Calculated properties

* BaCdPF (1 0 0) surface [#129], 6.6 Å film: DFT-PBEsol (remark: doubtful: it includes the strain energy of another functional's geometry) specific surface energy 0.73 J m⁻²
* wurtzite CdS (11-20) surface [#186], 8.4 Å film: DFT-PBEsol EA 4.21 eV [experimental value: CdS (P63mc): electron affinity = 4.5 eV (approximate value)]
* CuZnSe2 (11-20) surface [#160], 7.8 Å film: DFT-PBEsol electronic DOS in a window of about ±0.2 eV centered on the Fermi energy 0.555 states/eV per atom
* HfO2 [#29], P-for-O substitution (PO) (3-fold site), 1 in 16: optB88-vdW (remark: doubtful: it includes the strain energy of another functional's geometry) energy of substitution 8.45 eV
* Ni4GeSi3 [#146], As-for-Ge substitution (AsGe), 1 in 4: DFT-PBEsol energy of substitution 0.60 eV
* GeSiO4 (0 1 0) surface [#65], 9.2 Å film: HSE06@PBE calculated band gap Eg 3.74 eV
* TaW3Se4Te4 [#156], Sb-for-Te substitution (SbTe) (site 2 of 4), 1 in 12: optB88-vdW electronic DOS in a window of about ±0.4 eV centered on the Fermi energy 0.400 states/eV per atom
* NiAs-type PtSn [P63/mmc], (10-10) surface, 10.7 Å film: WC (remark: doubtful) WF 4.43 eV
* W2MoGeSi5 (0 1 0) surface [#8], 9.1 Å film: DFT-r2SCAN WF 4.30 eV
* Ba3In2O6 (1 0 1) surface [#139], 4.1 Å film: DFT-PBEsol specific surface energy 0.71 J m⁻²
* ferroelectric LiTaO3 [R3c], (11-20) surface, 7.7 Å film: DFT-PBEsol EA 3.97 eV
* Li3FeF6 [#162]: DFT (LDA) length of lattice vector a 4.748 Å, c lattice constant 4.755 Å